DFT results

- triclinic K3V2AsO8 (space group P1, No. 1): r2SCAN meta-GGA ΔEf -2.3 eV/atom
- GeSi7 (space group R-3m): r2SCAN meta-GGA ΔEf 0.0 eV/atom
- monoclinic copper(II) metasilicate (space group P2/m, No. 10): r2SCAN+U+rVV10 ΔEf -2.1 eV/atom
- Cu2NiSiS4 (space group Fmm2): HSE06 hybrid DFT ΔEf -0.6 eV/atom
- tetragonal NaPd2GaSe4 (space group I-42d, No. 122): HSE06 hybrid DFT ΔEf -0.6 eV/atom
- trigonal Tm4Y3P3S6 (space group P31m, No. 157): r2SCAN+rVV10 ΔEf -2.2 eV/atom
- cubic Mg2RuH6 (space group Fm-3m, No. 225): r2SCAN meta-GGA ΔEf -0.4 eV/atom
- LaBO3 (space group P213): r2SCAN meta-GGA ΔEf -3.2 eV/atom
- ScTa12As8S8 (space group R3m): r2SCAN meta-GGA ΔEf -1.0 eV/atom
- monoclinic Sn3Ta7O20 (space group C2/c, No. 15): r2SCAN meta-GGA ΔEf -2.7 eV/atom
- orthorhombic Na2Li2Ru7Ga2Al6 (space group Cmcm, No. 63): r2SCAN+rVV10 ΔEf -0.5 eV/atom
- hexagonal ErCuO2 (space group P63/mmc, No. 194): r2SCAN meta-GGA ΔEf -2.7 eV/atom
- monoclinic RbSc4Zr3N8 (space group P2/m, No. 10): r2SCAN meta-GGA ΔEf -1.9 eV/atom
- orthorhombic scandium oxide fluoride (space group Pmmn, No. 59): r2SCAN+rVV10 ΔEf -4.1 eV/atom
- PmCo2Si2 (space group I4/mmm): r2SCAN meta-GGA ΔEf -0.7 eV/atom
- orthorhombic Ca2PbF6 (space group Pnma, No. 62): r2SCAN+rVV10 ΔEf -3.7 eV/atom